[Hf(C6H4O2)2(OH)2]²⁻(aq), distorted octahedral, singlet, ligand bound by 4 phenolic O; ligand, in any protonation state: catecholate
functional: B3LYP-D4/C-PCM with no outer waters
highest harmonic vibrational frequency: 3842 cm^-1

aqueous [Sb(H2PO4)2(OH)(H2O)], seesaw, singlet, ligand bound by 2 phosphoryl O, protonated at phosphoryl O ×4; ligand, in any protonation state: phosphate
functional: B3LYP-D4/C-PCM with no outer waters
highest harmonic vibrational frequency: 3813 cm^-1

monocation [Ga(C5H7O2)2(H2O)2]⁺ in water solution, octahedral, singlet, ligand bound by 4 carbonyl O; ligand, in any protonation state: acetylacetonate
functional: B3LYP-D4/C-PCM with no outer waters
highest harmonic vibrational frequency: 3805 cm^-1

aqueous [Cd(C2H3N3)2(H2O)4]²⁺ ion, octahedral, singlet, ligand bound by 2 ring N, protonated at ring N ×2; ligand, in any protonation state: 1,2,4-triazole
functional: B3LYP-D4/C-PCM with no outer waters
highest harmonic vibrational frequency: 3830 cm^-1

uncharged aqueous species [Cr(C2O4)(OH)(H2O)3], octahedral, quartet, ligand bound by 2 carboxyl O; ligand, in any protonation state: oxalate
functional: B3LYP-D4/C-PCM with no outer waters
highest harmonic vibrational frequency: 3807 cm^-1

aqueous [WOF3(OH)(H2O)]⁻, distorted octahedral, doublet
functional: B3LYP-D4/C-PCM with no outer waters
highest harmonic vibrational frequency: 3829 cm^-1

[Ba(C3H2O4)(OH)(H2O)5]⁻(aq), distorted capped trigonal prismatic, singlet, ligand bound by 1 carboxyl O; ligand, in any protonation state: malonate
functional: B3LYP-D4/C-PCM with no outer waters
highest harmonic vibrational frequency: 3850 cm^-1

[Ca(SO4)(OH)(H2O)5]⁻(aq), distorted pentagonal bipyramidal, singlet, ligand bound by 1 sulfuryl O; ligand, in any protonation state: sulfate
functional: B3LYP-D4/C-PCM with no outer waters
highest harmonic vibrational frequency: 3845 cm^-1

[Co(SO4)2(H2O)4]⁻(aq), octahedral, singlet, ligand bound by 2 sulfuryl O; ligand, in any protonation state: sulfate
functional: B3LYP-D4/C-PCM with no outer waters
highest harmonic vibrational frequency: 3754 cm^-1

aqueous [Pt(C2H3O2)(OH)(H2O)2], square planar, singlet, ligand bound by 1 carboxyl O; ligand, in any protonation state: acetate
functional: B3LYP-D4/C-PCM with no outer waters
highest harmonic vibrational frequency: 3783 cm^-1

uncharged aqueous species [NbO(C2H3O2)(OH)2(H2O)2], distorted octahedral, singlet, ligand bound by 1 carboxyl O; ligand, in any protonation state: acetate
functional: B3LYP-D4/C-PCM with no outer waters
highest harmonic vibrational frequency: 3831 cm^-1

[Pb(C2O4)2]²⁻(aq), distorted pyramidal, with the ion at the apex, singlet, ligand bound by 4 carboxyl O; ligand, in any protonation state: oxalate
functional: B3LYP-D4/C-PCM with no outer waters
highest harmonic vibrational frequency: 1642 cm^-1